K3NaO8Os2 [P-3m1] was studied in r²SCAN, where its E(VB) − E(VB−1) in the spin channel of the valence-band maximum equals 0.00 eV.

F6MgNiRb2 [P4/mmm] was studied in r²SCAN+U, where its E(VB) − E(VB−1) in the spin channel of the valence-band maximum equals 0.00 eV.

Sc2IrO6 [P42/mnm] was studied in r²SCAN, where its E(VB) − E(VB−1) in the spin channel of the valence-band maximum equals 0.11 eV.

SrCeO2Br [Cmc21] was studied in r²SCAN+U, where its E(VB) − E(VB−1) in the spin channel of the valence-band maximum equals 0.00 eV and its energy offset to the valence-band maximum of the other spin channel equals 2.82 eV.

Br8Co2CsY [C2/m] was studied in r²SCAN+U+rVV10, where its E(VB) − E(VB−1) in the spin channel of the valence-band maximum equals 0.04 eV.

Br8H2OsRb [P-1] was studied in r²SCAN+rVV10, where its E(VB) − E(VB−1) in the spin channel of the valence-band maximum equals 0.01 eV.

CsRbVSe3 [C2/m] was studied in r²SCAN+rVV10, where its E(VB) − E(VB−1) in the spin channel of the valence-band maximum equals 0.00 eV.

KTaVO5 [C2/c] was studied in r²SCAN+U, where its E(VB) − E(VB−1) in the spin channel of the valence-band maximum equals 0.00 eV.

Within r²SCAN, F6Fr2NaYb [Fm-3m] is found to have an E(VB) − E(VB−1) in the spin channel of the valence-band maximum of 0.00 eV and an energy offset to the valence-band maximum of the other spin channel of 0.93 eV.

LiCuMn2O6 [Cm] was studied in r²SCAN+U, where its E(VB) − E(VB−1) in the spin channel of the valence-band maximum equals 0.10 eV.

CsCmNb2O7 [Pmc2_1] was studied in r²SCAN, where its E(VB) − E(VB−1) in the spin channel of the valence-band maximum equals 0.27 eV.

Within r²SCAN+U, CeCl6MgNa [P-31c] is found to have an E(VB) − E(VB−1) in the spin channel of the valence-band maximum of 0.00 eV and an energy offset to the valence-band maximum of the other spin channel of 1.90 eV.